First-principles data

r2SCAN run on Cu (fcc) sigma-3 (112)[1-10] symmetric tilt grain boundary containing Re, Cu substitutional site, 2.5 Å off the boundary plane, 1 solute/0.63 nm² (remark: this method missed its lab check) finished: E_seg vs. substitutional solute in bulk Cu (E_seg < 0: segregation favored) = 0.08 eV